## (001)-oriented polar orthorhombic Hf0.5Zr0.5O2 (space group Pca2_1) between short-circuited (110)-oriented molybdenum electrodes, 8 cation planes thick, ordered alloy, bcc Mo strained to fit the film, abrupt single-domain model, polarization counted from cubic fluorite, with Sr in place of all the outermost cations and 1 O removed for each outermost cation at its top interface, polarized toward the top interface
RPBE on r²SCAN+rVV10 geometries results
remark: the same calculation in HSE06 missed its lab check; the film became distorted at an interface
electron Schottky barrier height with polarization pointing away from the interface: 1.72 eV
electron barrier height for polarization directed toward the interface: 2.43 eV
p-type SBH (polarization away from the interface): 2.46 eV
E_F − E_V at the interface that the polarisation points towards: 1.75 eV

## bare (10-10)-oriented AlN surface, ordered monolayer of the thiol C6HF5S (R-SH → RS* + H*, R = pentafluorophenyl, H* on a surface anion), surface density 3.24 molecules per nm², 2 in each cell
rev-vdW-DF2 results
average number of bonds formed with the substrate: 2 per molecule
bond length ⟨r(F_mol–Al_surf)⟩: 1.98 angstrom
bond length ⟨r(S_mol–Al_surf)⟩: 2.34 angstrom

## monoclinic hafnia, Vac_O-Lu_Hf associate, 3-coordinate O site, mean O–Hf bond length 2.08 Å, spin-only moments 0 μB (charge +1) and 1 μB (charge 0), charge 0 in a higher-lying local minimum
HISS results
remark: such barriers missed their lab check, and real ones can be far lower
electron capture barrier from Marcus theory (initial charge state +1): 0.06 eV

## ZrO2, o-phase, Pbca, antipolar, pinned to the (101) surface mesh of the polar phase at -1% biaxial strain, own lowest-energy film orientation
r2SCAN results
remark: not checked against measurements
shortest cell edge in the pseudocubic setting: 5.021 angstrom
second-longest pseudocubic lattice parameter: 5.090 angstrom
longest pseudocubic lattice parameter: 5.264 angstrom